With LDA (VWN), we obtain for Sc2Ti6N (Fm-3m) a density of states N(E) averaged over approximately EF ± 0.2 eV of 1.282 states/eV per atom.
With PBEsol+SOC, we obtain for CuCo7 (Fm-3m, no. 225) a density of states N(E) averaged over approximately EF ± 0.2 eV of 1.237 states/eV per atom, a highest spin magnetic moment among all atomic sites of 1.622 μ_B and a max. abs. orbital moment on a single atom of 0.076 μ_B.
With HSE, we obtain for AlNb2Ti (P4_2/mmc, no. 131) a density of states N(E) averaged over approximately EF ± 0.2 eV of 0.895 states/eV per atom.
With HISS, we obtain for Sn2RuRhBa (P4/nmm, no. 129) (remark: doubtful: the k-mesh, or the interpolation on it, may be too coarse) a density of states N(E) averaged over approximately EF ± 0.2 eV of 0.459 states/eV per atom.
With HSE, we obtain for Fe2PdPt6 (C2/m) a density of states N(E) averaged over approximately EF ± 0.2 eV of 0.460 states/eV per atom, a spin polarization near the Fermi level of -27.79 % and a highest spin magnetic moment among all atomic sites of 3.739 μ_B.
With vdW-DF-cx, we obtain for ZnFe5 (Cmmm, no. 65) a density of states N(E) averaged over approximately EF ± 0.2 eV of 0.800 states/eV per atom, a spin polarization near the Fermi level of -3.84 % and a highest spin magnetic moment among all atomic sites of 2.288 μ_B.
Calculations on Nb2Se3 (P2_1/m, no. 11) ((100) biaxial strain, ε = +3.6%) with GFN1-xTB (tight binding) yield a density of states N(E) averaged over approximately EF ± 0.2 eV of 1.208 states/eV per atom and an average of the two in-plane principal stresses (tension taken as positive) of 3.715 GPa.
Calculations on Lu3PBi2 (P-3m1, no. 164) with HSE yield a density of states N(E) averaged over approximately EF ± 0.2 eV of 0.148 states/eV per atom.
Calculations on Ga3NiLa (I4mm, no. 107) (+1.5% uniaxial strain parallel to [001]) with r²SCAN yield a density of states N(E) averaged over approximately EF ± 0.2 eV of 0.472 states/eV per atom, an E_strain of 1.290 meV/atom and a uniaxial stress σ (positive in tension) of 1.484 GPa.
With r2SCAN-L, we obtain for Fe2Ni7 (P-62m) (+2.4% biaxial strain in the (10-10) plane) a density of states N(E) averaged over approximately EF ± 0.2 eV of 0.903 states/eV per atom, a spin polarization near the Fermi level of -66.25 % and a highest spin magnetic moment among all atomic sites of 2.817 μ_B.
With GGA-PBEsol, we obtain for Zn4CoNb5 (P4/mmm, no. 123) a density of states N(E) averaged over approximately EF ± 0.2 eV of 0.670 states/eV per atom, a spin polarization near the Fermi level of 3.47 %, a polycrystalline shear modulus in the Voigt-Reuss-Hill approximation of 68.25 GPa, a VRH-averaged elastic modulus E of 180.1 GPa, an elastic stiffness c11 of 256.4 GPa and an elastic stiffness c12 of 102.8 GPa.
With r2SCAN+D3(BJ), we obtain for MoZrTi2C4 (C2/m, no. 12) a density of states N(E) averaged over approximately EF ± 0.2 eV of 0.325 states/eV per atom.